Relaxed structures from a DFT study of interstitial H near the interface of amorphous SiO2 on β-Ga2O3(010)

They can include metastable forms and reference structures, such as a clean host or a free molecule. Learned potentials proposed many of the starting structures, and made any amorphous part.

A periodic cell (Ga64HO176Si40, charge +1), relaxed in r2SCAN:
281
Lattice="12.2476 0 0 -2.7362 11.2917 0 0 0 24.9266" pbc="T T T"
O 1.185 3.137 0.058
O 8.772 5.136 0.345
H -0.546 8.165 0.323
O 9.956 2.749 0.402
Ga 0.181 4.58 0.495
Ga 6.715 5.045 0.547
O 7.657 10.515 0.503
Ga 9.688 6.729 0.63
Ga 4.09 0.946 0.712
O 6.106 1.371 0.843
O 5.19 4.194 0.763
O 4.614 7.06 0.772
O 8.358 8.063 0.817
O 0.2 8.685 0.756
O 4.031 9.659 0.791
O 1.097 6.128 0.884
Ga 0.491 0.005 1.042
O 2.178 0.661 1.016
Ga 5.619 10.417 0.998
Ga 2.878 6.453 1.182
O -0.733 4.175 2.125
O -1.51 6.843 2.142
Ga 2.974 9.625 2.235
O -2.256 9.825 2.186
O -0.038 1.254 2.324
O 3.765 2.139 2.35
Ga 4.428 3.858 2.311
O 6.932 5.899 2.272
Ga 0.435 7.41 2.303
Ga 7.105 1.57 2.415
O 7.83 3.266 2.352
Ga 9.75 3.438 2.379
Ga 5.678 7.228 2.389
O 2.37 7.82 2.384
O 6.337 8.966 2.365
O 1.731 10.932 2.37
O 8.38 0.232 2.514
Ga 1.873 1.787 2.476
O 3.149 5.196 2.495
Ga 8.26 9.107 2.523
Ga 0.267 4.326 3.706
O 9.239 4.846 3.743
Ga -1.102 9.966 3.718
Ga 11.211 0.93 3.811
O 10.001 2.298 3.825
O 1.537 3.013 3.835
Ga 7.232 4.59 3.775
O 0.871 6.09 3.815
Ga 9.864 6.59 3.778
O 0.04 8.548 3.779
O 3.969 9.674 3.846
O 2.256 0.429 3.89
Ga 4.293 0.682 3.905
O 6.11 1.318 3.919
O 5.399 4.015 3.883
O 4.715 6.972 3.909
O 8.585 7.907 3.883
O 7.823 10.471 3.881
Ga 2.886 6.33 4.024
Ga 5.789 10.247 3.959
O 7.741 3.22 5.332
O -0.694 4.08 5.26
O 7.006 5.73 5.34
O -1.446 6.764 5.34
O -2.055 9.727 5.307
O -0.05 1.123 5.352
Ga 7.124 1.471 5.447
Ga 1.783 1.733 5.361
O 3.762 1.996 5.366
Ga 9.716 3.473 5.355
Ga 4.399 3.755 5.429
Ga 5.771 7.079 5.436
Ga 0.376 7.387 5.382
O 2.351 7.648 5.372
O 6.341 8.865 5.374
Ga 8.35 9.126 5.415
Ga 2.973 9.413 5.366
O 1.724 10.753 5.411
O 8.342 0.099 5.463
O 3.148 5.116 5.455
O 9.963 2.219 6.803
O 1.554 2.902 6.834
Ga 0.326 4.259 6.787
O 9.223 4.745 6.805
O 2.288 0.375 6.89
Ga 11.196 0.876 6.875
O 6.078 1.208 6.933
Ga 7.22 4.508 6.867
O 0.905 6.018 6.873
Ga 9.772 6.519 6.864
O 8.564 7.899 6.851
O 0.142 8.509 6.918
O 3.953 9.567 6.916
Ga -1.056 9.891 6.863
Ga 5.803 10.144 6.928
O 7.835 10.414 6.883
Ga 4.263 0.62 6.956
O 5.375 3.926 6.979
Ga 2.922 6.26 6.999
O 4.775 6.864 6.959
Ga 1.788 1.689 8.308
O 7.738 3.094 8.317
Ga 9.745 3.335 8.323
O -0.674 3.964 8.292
O 8.308 0.055 8.426
O -0.015 0.998 8.388
O 7.104 5.691 8.381
O -1.485 6.648 8.405
Ga 0.36 7.247 8.447
O 2.352 7.582 8.416
O 6.322 8.828 8.397
Ga 8.331 9.089 8.366
O -2.062 9.633 8.386
Ga 7.045 1.381 8.489
O 3.763 1.973 8.469
O 3.142 5.064 8.475
Ga 5.826 7.013 8.503
Ga 2.95 9.349 8.46
O 1.716 10.716 8.499
Ga 4.442 3.761 8.619
O 9.328 4.573 9.744
O 10.089 2.099 9.823
O 1.445 2.77 9.816
Ga 0.278 4.178 9.833
O 8.514 7.799 9.771
Ga 11.266 0.746 9.945
Ga 7.373 4.37 9.881
O 0.891 5.898 9.918
Ga 9.723 6.393 9.908
Ga -1.084 9.705 9.947
Ga 5.796 10.15 9.876
O 7.811 10.362 9.869
O 2.26 0.189 9.966
Ga 4.204 0.64 10.022
O 6.019 1.194 10.013
Ga 2.89 6.285 9.983
O 4.784 6.887 9.991
O -0.056 8.233 10.03
O 3.942 9.608 9.979
O 5.527 4.111 10.076
O 7.869 3.095 11.226
Ga 1.759 1.634 11.272
Ga 9.738 3.186 11.31
O 3.49 5.066 11.346
O 2.379 7.555 11.324
Ga 8.127 8.74 11.325
O 3.604 1.857 11.41
O -0.642 3.811 11.419
O 7.25 5.718 11.381
Ga 5.317 5.751 11.362
O 9.903 9.575 11.387
O 8.175 0.119 11.49
O 6.307 9.149 11.512
O 0.052 0.82 11.598
Ga 6.999 1.551 11.559
Ga 3.065 9.207 11.582
O 9.869 6.159 11.709
Ga 0.582 7.157 11.657
O 1.607 10.389 11.801
Ga 3.46 3.504 12.172
O 1.651 3.152 12.543
Si 8.425 6.229 12.486
Si -2.256 10.762 12.494
Si 5.564 10.169 12.588
O -0.047 8.5 12.726
Si 0.306 4.123 12.773
O 0.607 5.673 12.761
O 9.83 2.288 12.892
O 8.141 7.758 12.852
O -0.711 11.072 12.868
O 5.912 1.519 12.974
O 4.147 9.566 12.983
Si 0.541 9.952 12.992
O 5.119 6.273 13.117
O 4.624 3.746 13.688
O 9.031 10.413 13.696
O 8.508 5.265 13.771
O 6.434 10.638 13.84
O -0.379 3.462 14.07
Si 5.744 2.525 14.177
Si 10.542 2.546 14.302
Si 4.567 5.383 14.299
O 1.05 9.994 14.53
O 7.103 3.241 14.569
Si 7.798 10.864 14.666
O 3.019 5.533 14.775
O 10.827 1.113 15.022
Si 8.303 4.234 14.992
O 9.611 3.38 15.318
O 5.066 1.803 15.427
O 5.538 5.386 15.557
O 1.32 7.495 15.602
Si 1.265 9.113 15.873
Si 2.373 6.329 16.049
O 7.72 9.923 15.96
O 7.024 7.394 16.334
O 7.947 4.976 16.373
O 2.685 9.556 16.509
Si 6.638 5.872 16.634
O 5.225 9.281 16.638
O 3.648 7.112 16.697
Si 6.785 8.91 16.796
O 3.103 1.471 17.049
Si 4.625 1.994 16.953
O 0.158 9.451 17.012
O 1.71 5.26 17.1
Si 3.847 8.658 17.167
O 4.714 3.551 17.401
O 5.553 1.144 17.972
O 6.12 5.6 18.149
O 0.833 1.857 18.331
O 10.54 1.974 18.335
O 7.107 8.966 18.364
Si 2.357 1.376 18.477
O 7.984 1.885 18.472
O 8.896 10.863 18.482
Si 1.13 5.446 18.625
Si 0.015 9.664 18.614
Si 5.307 4.323 18.714
O -0.481 5.303 18.664
O 3.731 8.595 18.787
Si 11.78 1.128 18.912
O 1.579 6.957 18.961
O -0.431 11.156 18.994
Si 6.524 1.701 19.142
O -1.104 8.635 19.134
Si 9.281 2.548 19.156
O 9.416 4.151 19.203
Si 7.924 9.894 19.365
O 3.143 2.316 19.523
O 1.379 9.452 19.462
O 6.138 3.224 19.571
Si 2.383 8.194 19.594
O 4.143 4.792 19.727
Si 10.543 5.183 19.716
O 1.646 4.438 19.799
O 9.753 6.574 19.85
Si 10.123 8.082 20.229
Si 3.029 3.743 20.291
O 8.79 8.955 20.337
O 6.945 10.768 20.31
O 6.453 0.706 20.405
O 11.688 1.107 20.55
O 9.287 2.05 20.707
O 2.707 7.808 21.116
Si 10.188 0.78 21.159
O -1.07 4.828 21.187
O -1.491 8.118 21.72
Si 5.773 0.379 21.835
O 4.239 0.88 21.857
O 3.257 3.393 21.859
O 3.284 10.107 22.178
Si 2.97 8.561 22.505
O 10.068 0.497 22.703
Si 11.079 4.203 22.656
Si 3.435 1.997 22.752
O -0.298 2.846 22.774
O 1.901 1.455 22.932
O 9.494 3.837 22.907
O 6.545 1.24 22.969
O 4.179 7.703 23.191
Si -1.792 8.667 23.18
O 8.909 9.208 23.39
O 1.662 8.415 23.464
O -0.682 9.784 23.57
Si 0.743 2.126 23.79
O -0.828 5.061 23.987
O 6.441 6.242 24.078
O 4.061 2.181 24.201
Si 5.361 7.408 24.219
O -1.587 7.516 24.288
O 6.271 8.8 24.26
Si 0.765 9.492 24.297
Ga 10.194 0.98 24.407
Si 7.005 1.594 24.43
O 7.483 3.184 24.415
Si 9.012 3.744 24.419
O -0.161 0.898 24.474
Si 7.835 9.099 24.572
O 1.627 10.754 24.585
O 8.346 0.692 24.779

A periodic cell (Ga64HO176Si40, net moment 1 μB), relaxed in r2SCAN:
281
Lattice="12.2476 0 0 -2.7362 11.2917 0 0 0 24.9266" pbc="T T T"
O 9.992 2.683 0.31
Ga 0.103 4.596 0.535
O 8.741 4.903 0.497
O 7.966 10.59 0.523
Ga 6.888 5.258 0.627
Ga 4.078 0.882 0.684
O 6.125 1.276 0.802
O 5.478 4.188 0.78
O 3.89 9.665 0.775
Ga 2.844 6.293 0.907
O 4.749 7.159 0.852
O 8.55 8.186 0.888
O 0.067 8.674 0.879
Ga 0.419 0.042 0.982
O 2.137 0.671 0.986
O 0.924 6.097 1.04
Ga -1.752 8.037 0.982
Ga 5.504 10.324 1.019
O -0.805 4.159 2.127
Ga 4.491 3.88 2.21
O -2.146 9.757 2.159
O -0.027 1.228 2.322
O 3.787 2.15 2.292
Ga 9.646 3.558 2.323
O -1.391 6.92 2.348
Ga 2.901 9.546 2.256
Ga 7.076 1.558 2.385
Ga 1.892 1.789 2.448
O 7.786 3.24 2.426
O 3.191 5.183 2.419
O 6.985 6 2.394
Ga 5.669 7.263 2.444
Ga 0.535 7.381 2.406
O 2.425 7.719 2.386
O 6.33 9.026 2.379
O 1.701 10.912 2.372
O 8.353 0.216 2.494
Ga 8.235 9.171 2.559
Ga 0.24 4.338 3.686
Ga 11.187 1.003 3.795
O 9.984 2.361 3.785
O 1.512 3.015 3.8
Ga 7.2 4.617 3.785
O 9.208 4.874 3.789
Ga 9.811 6.615 3.822
O 3.947 9.679 3.848
Ga -1.011 9.971 3.75
O 2.269 0.455 3.885
Ga 4.298 0.693 3.887
O 6.1 1.314 3.912
O 5.389 4.024 3.86
O 0.9 6.067 3.901
Ga 2.912 6.325 3.933
O 8.574 7.972 3.919
O 0.186 8.609 3.872
O 7.843 10.523 3.885
O 4.721 7.001 3.96
Ga 5.765 10.278 3.957
O -0.056 1.155 5.34
Ga 1.776 1.767 5.333
Ga 9.701 3.501 5.327
O -0.704 4.098 5.257
O -2.027 9.757 5.311
Ga 7.115 1.496 5.43
O 3.758 2.016 5.361
O 7.727 3.241 5.363
Ga 4.395 3.782 5.398
O 3.155 5.139 5.432
O 7.005 5.754 5.372
O -1.451 6.8 5.37
Ga 0.396 7.388 5.415
O 2.379 7.64 5.413
O 6.344 8.906 5.389
Ga 8.365 9.172 5.431
Ga 2.96 9.411 5.372
O 1.723 10.77 5.412
O 8.34 0.129 5.462
Ga 5.78 7.11 5.462
O 9.96 2.244 6.795
O 1.549 2.93 6.817
Ga 0.317 4.287 6.773
O 9.226 4.766 6.824
O 2.286 0.402 6.895
Ga 4.26 0.647 6.926
Ga 11.198 0.911 6.865
O 6.076 1.231 6.926
Ga 7.216 4.525 6.868
O 0.9 6.037 6.904
Ga 9.774 6.542 6.883
O 8.571 7.932 6.869
O 3.951 9.597 6.923
Ga -1.042 9.911 6.876
Ga 5.802 10.166 6.921
O 7.845 10.445 6.894
O 5.369 3.945 6.966
Ga 2.927 6.299 6.957
O 4.783 6.894 6.983
O 0.152 8.529 6.954
Ga 1.779 1.726 8.282
O 7.739 3.113 8.329
Ga 9.746 3.365 8.308
O -0.668 3.978 8.29
O 8.312 0.072 8.428
O -0.013 1.022 8.385
O 7.105 5.706 8.396
O -1.483 6.668 8.428
O 2.354 7.61 8.434
O 6.329 8.853 8.411
Ga 8.339 9.115 8.377
O -2.053 9.658 8.403
Ga 7.051 1.399 8.473
O 3.757 2.01 8.465
O 3.141 5.102 8.461
Ga 5.835 7.036 8.514
Ga 0.365 7.267 8.464
Ga 2.948 9.377 8.463
O 1.717 10.751 8.489
Ga 4.441 3.803 8.597
O 10.093 2.116 9.822
O 1.45 2.784 9.813
Ga 0.284 4.196 9.827
O 9.333 4.585 9.754
O 8.519 7.818 9.784
Ga 11.274 0.767 9.946
Ga 7.37 4.381 9.877
O 0.893 5.914 9.934
Ga 9.723 6.408 9.921
Ga 5.795 10.163 9.873
O 7.821 10.382 9.886
O 2.273 0.2 9.984
Ga 4.201 0.705 9.968
O 6.024 1.218 10.001
Ga 2.894 6.317 9.967
O 4.788 6.915 10
O 3.935 9.634 9.99
Ga -1.073 9.72 9.963
O 5.519 4.128 10.073
O -0.051 8.247 10.059
O 7.866 3.116 11.235
Ga 1.769 1.643 11.263
Ga 9.74 3.21 11.3
O 3.487 5.089 11.344
O 2.388 7.562 11.338
Ga 8.132 8.761 11.332
O 3.616 1.868 11.407
O -0.631 3.821 11.419
O 7.246 5.735 11.378
Ga 5.314 5.767 11.354
O 9.913 9.585 11.407
O 8.177 0.134 11.49
Ga 7.003 1.565 11.545
O 6.311 9.165 11.515
O 0.069 0.828 11.613
Ga 3.06 9.221 11.595
O 9.864 6.163 11.723
Ga 0.593 7.165 11.673
O 1.607 10.373 11.868
Ga 3.47 3.52 12.151
O 1.665 3.159 12.541
Si 8.415 6.241 12.485
Si -2.246 10.77 12.514
Si 5.564 10.183 12.586
Si 0.318 4.127 12.77
O 0.616 5.676 12.776
O -0.046 8.479 12.776
O 9.833 2.308 12.885
O 8.138 7.77 12.857
O -0.708 11.057 12.918
O 5.928 1.53 12.97
O 4.156 9.572 12.991
Si 0.543 9.932 13.042
O 5.126 6.287 13.113
O 4.637 3.757 13.678
O 9.023 10.424 13.708
O 8.48 5.266 13.764
O 6.427 10.655 13.843
O -0.365 3.459 14.068
Si 5.745 2.53 14.173
Si 10.546 2.558 14.294
Si 4.582 5.39 14.291
O 7.102 3.232 14.607
O 1.056 9.976 14.585
Si 7.787 10.877 14.672
O 3.042 5.546 14.786
O 10.819 1.127 15.024
Si 8.303 4.241 14.99
O 9.621 3.4 15.31
O 5.043 1.796 15.404
O 5.556 5.39 15.548
O 1.341 7.484 15.647
Si 1.283 9.1 15.925
O 7.689 9.947 15.975
Si 2.404 6.321 16.074
O 7.009 7.411 16.328
O 7.968 5.003 16.366
Si 6.647 5.882 16.628
O 2.694 9.534 16.585
O 3.672 7.097 16.744
O 5.216 9.284 16.747
Si 6.781 8.917 16.824
Si 4.614 1.99 16.933
O 3.09 1.478 17.043
O 1.752 5.234 17.11
O 0.18 9.439 17.064
Si 3.844 8.632 17.261
O 4.725 3.547 17.373
O 5.533 1.129 17.95
O 6.137 5.589 18.14
O 0.84 1.841 18.338
O 10.534 1.922 18.315
O 7.155 8.94 18.38
Si 2.371 1.378 18.485
O 7.968 1.82 18.47
O 8.934 10.838 18.507
O -0.482 5.253 18.57
Si 1.128 5.419 18.616
Si 5.313 4.312 18.692
Si 0.04 9.657 18.666
Si 11.788 1.112 18.917
O 3.707 8.531 18.879
O 1.538 6.935 18.974
O -0.375 11.164 19.022
Si 6.499 1.665 19.136
Si 9.268 2.51 19.118
O 9.385 4.117 19.083
O -1.119 8.657 19.145
Si 7.944 9.886 19.387
O 3.153 2.337 19.512
O 6.133 3.201 19.546
Si 10.5 5.169 19.574
O 1.368 9.397 19.556
O 4.143 4.804 19.685
O 9.712 6.566 19.662
Si 2.358 8.122 19.693
O 1.639 4.431 19.808
Si 10.095 8.032 20.179
Si 3.043 3.761 20.288
O 6.955 10.78 20.299
O 6.407 0.66 20.386
O 8.792 8.938 20.368
O 11.689 1.118 20.552
O 9.296 2.076 20.687
O -1.135 4.847 21.057
Si 10.186 0.797 21.157
O 2.648 7.647 21.204
O -1.523 7.932 21.67
Si 5.688 0.282 21.794
O 4.205 0.908 21.815
O 3.315 3.436 21.848
O 3.068 9.988 22.048
Si 11.055 4.256 22.532
Si 2.908 8.475 22.577
O 10.052 0.524 22.693
Si 3.448 2.029 22.74
O -0.317 2.933 22.708
O 1.893 1.55 22.861
O 9.516 4.03 22.949
O 6.521 0.952 22.984
Si -1.852 8.511 23.115
O 4.264 7.845 23.238
O 8.876 9.119 23.332
O 1.622 8.304 23.57
O -0.768 9.619 23.578
Si 0.729 2.203 23.724
O -0.598 5.227 23.757
H -1.073 6.162 23.916
O 6.559 6.421 24.113
O 4.063 2.16 24.197
O 7.55 2.931 24.186
O -1.748 7.306 24.197
Si 5.412 7.516 24.316
O -0.131 0.973 24.38
Ga 10.215 0.959 24.415
Si 7.047 1.411 24.389
Si 8.951 3.671 24.413
Si 0.656 9.352 24.399
O 6.319 8.957 24.463
Si 7.933 9.139 24.63
O 1.477 10.677 24.554
O 8.389 0.514 24.775
O 1.133 3.224 24.917

A periodic cell (Ga64HO176Si40, net moment 1 μB), relaxed in r2SCAN:
281
Lattice="12.2476 0 0 -2.7362 11.2917 0 0 0 24.9266" pbc="T T T"
O 1.161 3.166 0.057
O 8.745 5.117 0.324
H -0.52 8.152 0.344
O 9.957 2.737 0.392
Ga 0.086 4.553 0.522
Ga 6.722 5.191 0.557
O 7.854 10.554 0.555
Ga 4.079 0.922 0.708
Ga 9.672 6.706 0.668
O 6.116 1.316 0.827
O 5.342 4.137 0.774
O 4.776 7.136 0.832
O 0.221 8.694 0.753
O 3.953 9.665 0.786
Ga 2.793 6.323 0.92
O 8.368 8.066 0.85
Ga 0.434 0.005 1.036
O 2.148 0.647 1.009
Ga 5.559 10.363 1.012
O 0.882 6.08 1.051
O -0.801 4.126 2.165
O -1.577 6.848 2.199
Ga 2.924 9.539 2.243
O -2.241 9.835 2.222
O -0.054 1.263 2.327
O 3.766 2.139 2.324
Ga 4.422 3.881 2.256
O 6.99 5.939 2.316
Ga 0.424 7.38 2.336
Ga 7.086 1.558 2.4
O 7.831 3.244 2.374
Ga 9.72 3.397 2.411
O 3.139 5.191 2.422
Ga 5.706 7.261 2.42
O 2.372 7.73 2.375
O 6.354 9.019 2.386
O 1.715 10.901 2.364
O 8.369 0.226 2.505
Ga 1.866 1.789 2.454
Ga 8.279 9.129 2.55
Ga 0.25 4.329 3.706
Ga -1.089 9.968 3.725
Ga 11.217 0.935 3.825
O 1.522 3.01 3.823
Ga 7.215 4.591 3.769
O 9.215 4.824 3.799
Ga 9.811 6.58 3.816
O 0.051 8.547 3.795
O 3.956 9.665 3.843
O 2.256 0.438 3.89
Ga 4.284 0.675 3.881
O 6.096 1.312 3.912
O 9.97 2.265 3.865
O 5.391 4.015 3.854
O 0.848 6.079 3.877
Ga 2.881 6.359 3.91
O 4.729 6.978 3.92
O 8.55 7.918 3.92
O 7.828 10.483 3.92
Ga 5.78 10.258 3.956
Ga 1.782 1.751 5.344
O -0.708 4.068 5.269
O -2.053 9.733 5.318
O -0.045 1.131 5.367
Ga 7.107 1.472 5.437
O 3.759 2.006 5.364
O 7.719 3.218 5.358
Ga 9.697 3.477 5.362
Ga 4.383 3.779 5.393
O 3.146 5.145 5.404
O 6.998 5.731 5.352
O -1.467 6.768 5.362
Ga 5.765 7.085 5.441
Ga 0.372 7.373 5.383
O 2.353 7.645 5.379
O 6.329 8.877 5.399
Ga 8.344 9.142 5.429
Ga 2.965 9.408 5.364
O 1.717 10.755 5.404
O 8.323 0.101 5.468
O 9.95 2.219 6.817
O 1.552 2.916 6.83
Ga 0.314 4.266 6.783
O 9.213 4.747 6.83
O 2.283 0.384 6.898
Ga 4.254 0.631 6.928
Ga 11.19 0.886 6.88
O 6.067 1.214 6.932
Ga 7.203 4.508 6.862
O 0.893 6.022 6.888
Ga 2.912 6.28 6.945
Ga 9.758 6.524 6.881
O 8.555 7.908 6.871
O 0.135 8.509 6.925
O 3.94 9.578 6.924
Ga -1.056 9.896 6.867
Ga 5.792 10.144 6.925
O 7.831 10.424 6.904
O 5.356 3.935 6.96
O 4.768 6.876 6.965
Ga 1.775 1.706 8.292
O 7.724 3.099 8.329
Ga 9.734 3.346 8.322
O -0.678 3.964 8.296
O 8.301 0.056 8.432
O -0.021 1.008 8.397
O 7.09 5.691 8.387
O -1.493 6.652 8.423
Ga 0.354 7.254 8.446
O 2.342 7.595 8.419
O 6.316 8.836 8.413
Ga 8.328 9.099 8.374
O -2.063 9.642 8.397
Ga 7.041 1.383 8.479
O 3.753 1.994 8.468
O 3.129 5.087 8.45
Ga 5.819 7.021 8.499
Ga 2.936 9.361 8.463
O 1.706 10.735 8.491
Ga 4.428 3.787 8.594
O 10.078 2.104 9.831
O 1.446 2.775 9.816
Ga 0.278 4.183 9.83
O 9.318 4.575 9.755
O 8.511 7.804 9.782
Ga 7.355 4.37 9.876
O 0.883 5.904 9.925
Ga 9.715 6.396 9.92
Ga 5.782 10.147 9.876
O 7.808 10.367 9.888
O 2.263 0.192 9.979
Ga 4.194 0.689 9.974
Ga 11.259 0.755 9.952
O 6.015 1.203 10.007
Ga 2.881 6.304 9.956
O 4.773 6.901 9.986
O -0.057 8.238 10.041
O 3.923 9.62 9.989
Ga -1.082 9.711 9.954
O 5.505 4.117 10.069
O 7.853 3.107 11.236
Ga 1.76 1.633 11.267
Ga 9.726 3.206 11.305
O 3.472 5.077 11.333
Ga 5.298 5.762 11.35
O 2.378 7.554 11.327
Ga 8.12 8.753 11.327
O 3.607 1.857 11.409
O -0.641 3.813 11.419
O 7.229 5.724 11.38
O 9.903 9.577 11.397
O 8.167 0.123 11.495
O 6.297 9.152 11.518
O 0.055 0.823 11.608
Ga 6.993 1.554 11.552
Ga 3.051 9.21 11.595
O 9.849 6.145 11.722
Ga 0.584 7.156 11.659
O 1.599 10.367 11.86
Ga 3.461 3.512 12.148
O 1.655 3.152 12.542
Si 8.4 6.232 12.486
Si -2.257 10.763 12.503
Si 5.554 10.172 12.591
Si 0.309 4.122 12.769
O 0.608 5.671 12.767
O -0.061 8.475 12.754
O 9.82 2.307 12.889
O 8.13 7.763 12.852
O -0.719 11.057 12.898
O 5.914 1.523 12.975
O 4.144 9.563 12.994
Si 0.527 9.928 13.028
O 5.096 6.291 13.105
O 4.631 3.759 13.67
O 9.016 10.418 13.698
O 8.465 5.266 13.773
O 6.421 10.643 13.846
O -0.376 3.46 14.068
Si 5.734 2.53 14.173
Si 10.537 2.558 14.296
Si 4.564 5.391 14.287
O 7.095 3.226 14.601
O 1.014 9.971 14.577
Si 7.786 10.874 14.667
O 3.022 5.53 14.785
O 10.815 1.124 15.018
Si 8.291 4.236 14.996
O 9.612 3.398 15.313
O 5.027 1.812 15.409
O 5.549 5.399 15.535
O 1.32 7.479 15.637
Si 1.258 9.096 15.914
O 7.712 9.944 15.97
Si 2.385 6.319 16.067
O 7.026 7.41 16.322
O 7.947 4.987 16.375
O 2.685 9.544 16.532
Si 6.637 5.887 16.622
O 3.662 7.107 16.704
O 5.225 9.287 16.661
Si 6.787 8.92 16.805
Si 4.613 2.004 16.943
O 3.097 1.469 17.062
O 1.736 5.245 17.119
O 0.169 9.425 17.072
Si 3.851 8.651 17.188
O 4.705 3.564 17.384
O 5.557 1.159 17.949
O 6.109 5.618 18.131
O 10.55 1.93 18.329
O 0.846 1.836 18.359
O 7.121 8.958 18.37
Si 2.375 1.372 18.503
O 7.99 1.872 18.454
O 8.925 10.833 18.509
Si 1.143 5.438 18.639
Si 5.304 4.335 18.695
O -0.466 5.289 18.654
Si 0.041 9.653 18.675
O 3.744 8.577 18.806
Si 11.792 1.103 18.93
O 1.59 6.95 18.972
O -0.384 11.156 19.033
Si 6.527 1.709 19.124
Si 9.293 2.522 19.142
O 9.433 4.125 19.166
O -1.087 8.644 19.203
Si 7.936 9.875 19.387
O 3.162 2.33 19.528
O 6.152 3.24 19.537
O 1.405 9.429 19.519
Si 2.409 8.167 19.634
O 4.148 4.804 19.714
Si 10.541 5.171 19.691
O 1.654 4.436 19.818
O 9.742 6.561 19.778
Si 10.113 8.043 20.248
Si 3.046 3.755 20.304
O 6.955 10.755 20.321
O 6.445 0.722 20.388
O 8.786 8.926 20.359
O 11.69 1.095 20.564
O 9.288 2.036 20.693
O 2.756 7.746 21.14
Si 10.189 0.774 21.173
O -1.096 4.841 21.171
O -1.532 7.998 21.747
Si 5.764 0.369 21.817
O 4.246 0.912 21.848
O 3.293 3.417 21.866
O 3.244 10.087 22.097
Si 3.002 8.55 22.515
Si 11.063 4.207 22.642
O 10.063 0.506 22.715
O -0.275 2.877 22.731
Si 3.452 2.018 22.763
O 1.914 1.493 22.919
O 9.486 3.82 22.89
O 6.567 1.158 22.97
O 4.275 7.815 23.206
Si -1.791 8.609 23.195
O 8.918 9.175 23.388
O 1.683 8.406 23.452
O -0.669 9.729 23.519
Si 0.748 2.162 23.774
O -0.861 5.057 23.974
O 6.523 6.37 24.06
O 4.066 2.189 24.216
O -1.591 7.499 24.337
Si 5.412 7.509 24.287
Si 0.77 9.473 24.28
O -0.146 0.939 24.444
Ga 10.212 0.975 24.429
Si 7.035 1.527 24.427
O 7.511 3.093 24.371
Si 8.995 3.715 24.404
O 6.301 8.945 24.363
O 1.597 10.766 24.532
Si 7.897 9.137 24.621
O 8.375 0.612 24.788
